{"formula": "ScInY2N4", "sg": "#12", "xc": "PBEsol", "V/N [Å3/atom]": 13.1}
{"formula": "K3Au2Br", "sg": "#123", "xc": "HLE16", "electron band mass [m_e]": 0.45}
{"formula": "RbLiCd3O4", "sg": "#8", "case": "-0.5% uniaxial strain along [010]", "xc": "GW (G0W0 from HSE06)", "theoretical band gap [eV]": 2.34}
{"formula": "Al2Ga3N3O3", "sg": "#25", "xc": "MS0", "V/N [Å3/atom]": 11.9}
{"formula": "ZnCd3P8", "sg": "#1", "xc": "SevenNet-0 (machine-learned potential)", "polycrystalline transverse sound velocity [km/s]": 1.788, "elastic Debye temperature θ_D [K]": 211.1}
{"formula": "Ta2Ti2CN3", "sg": "#156", "case": "on the lattice of Ta2W2CN3", "xc": "LDA", "DOS within ~0.2 eV of E_F [states/eV per atom]": 0.772, "spin polarisation near the Fermi level [%]": 1.84, "maximum local spin moment [Bohr magnetons]": 0.088}
{"formula": "TiTaCo2Ge2", "sg": "P4mm", "case": "on the lattice of TiTaV2Ge2", "xc": "MS-B86bl", "theoretical band gap [eV]": 0.00}
{"formula": "Ag2CuSbTe4", "sg": "#121", "xc": "r2SCAN", "V/N [Å3/atom]": 31.3}
{"formula": "rutile GeO2", "sg": "#136", "case": "+4.5% shear strain between [001] and [110]", "xc": "vdW-DF-C09", "lowest zone-centre optic mode frequency (negative when imaginary) [1/cm]": 90.52}
{"formula": "Li2CuP", "sg": "#216", "xc": "PET-OMat-S (machine-learned potential)", "isotropic shear modulus μ (Hill approximation) [GPa]": 43.91, "Hill-averaged Young's modulus [GPa]": 110.2, "second-order elastic constant C11 [GPa]": 103.2, "second-order elastic constant C12 [GPa]": 60.60, "second-order elastic constant C44 [GPa]": 70.94, "VRH Poisson's ratio": 0.255}
{"formula": "AlB5P5As", "sg": "#6", "case": "+2% uniaxial strain along [010]", "xc": "PET-OMat-S (machine-learned potential)", "energy relative to the unstrained structure [meV/atom]": 3.443, "longitudinal stress in uniaxial tension (+) or compression (−) [GPa]": 4.141}
{"formula": "W2MoCr", "sg": "#225", "xc": "MVS", "DOS within ~0.2 eV of E_F [states/eV per atom]": 0.430, "⟨v_F⟩ [10⁵ m/s]": 4.359}
{"formula": "BaAl2SiSe6", "sg": "#1", "case": "+2.4% biaxial strain in the (010) plane", "xc": "MACE-MPA-0 (machine-learned potential)", "energy relative to the unstrained structure [meV/atom]": 4.865, "mean in-plane normal stress in the tension-positive convention [GPa]": 1.131}
{"formula": "In6Sb2Se3S", "sg": "#38", "xc": "r2SCAN", "DOS within ~0.4 eV of E_F [states/eV per atom]": 0.302, "frequency of the highest optical mode at Γ in the computed cell [1/cm]": 204.0}
{"formula": "Ta4Nb2MoW5", "sg": "#107", "xc": "PET-OMat-S (machine-learned potential)", "enthalpy of formation [eV per atom]": -0.08}
{"formula": "CsRb3Na4Se2Te2", "sg": "#107", "xc": "PBEsol", "average ε_∞": 4.239, "mean long-wavelength refractive index": 2.059, "optical anisotropy Δn (n_e − n_o)": -0.012}
{"formula": "Cs3RbAs4H4", "sg": "#1", "xc": "r2SCAN", "remark": "without LO-TO splitting", "highest optical phonon frequency at Γ [1/cm]": 2036}
{"formula": "KVBr6", "sg": "C2/m", "xc": "vdW-DF-cx", "theoretical band gap [eV]": 0.29}
{"formula": "RuRhAu2", "sg": "#119", "xc": "r2SCAN+SOC", "DOS within ~0.2 eV of E_F [states/eV per atom]": 1.330}
{"formula": "InGaSb2", "sg": "#25", "xc": "LDA", "remark": "without LO-TO splitting", "highest optical phonon frequency at Γ [1/cm]": 166}
{"formula": "Sc6CuP2", "sg": "#189", "xc": "optB88-vdW", "remark": "doubtful", "V/N [Å3/atom]": 19.0}
{"formula": "LaGaSe2", "sg": "#4", "xc": "PET-MAD-S 1.6 (machine-learned potential)", "lowest zone-centre optic mode frequency (negative when imaginary) [1/cm]": 46.86}
{"formula": "HfIr2Ga", "sg": "I4/mmm", "case": "-2.4% biaxial strain in the (001) plane, other dimensions held", "xc": "r2SCAN", "DOS within ~0.2 eV of E_F [states/eV per atom]": 0.221, "⟨v_F⟩ [10⁵ m/s]": 9.275, "energy relative to the unstrained structure [meV/atom]": 31.29, "mean in-plane normal stress in the tension-positive convention [GPa]": -14.13}
{"formula": "ZrNb4VN6", "sg": "#146", "xc": "PET-OMat-S (machine-learned potential)", "isotropic shear modulus μ (Hill approximation) [GPa]": 153.4, "Hill-averaged Young's modulus [GPa]": 392.6, "second-order elastic constant C11 [GPa]": 500.9, "second-order elastic constant C12 [GPa]": 201.3, "second-order elastic constant C13 [GPa]": 176.4, "second-order elastic constant C33 [GPa]": 565.1}